First-principles data

nickel aluminum germanide (Ni₄Al₃Ge) (space group Im-3m) was studied in r²SCAN, where its average volume per atom equals 11.8 Å³ per atom.